Calculated properties

amorphous LaAlO₃ network, reaction Al-O + H2O → Al-OH + H-O of one molecule with one Al-O bond, at one 1.71 Å bond picked for a low transition state, with the attacked Al bonded to 4 O, and the leaving O to 1 Al and 2 La at angles of 128° and 130° to the bond, with the molecule beside it, before it reacts; r²SCAN+rVV10 (remark: a learned potential made the glass; other bonds change too); distance between the attacked Al and the leaving O: 1.74 Å; distance of the molecule's oxygen atom from the attacked aluminum atom: 3.12 Å; d(O_molecule–H_transferred): 1.01 Å; d(O_leaving–H_transferred): 1.56 Å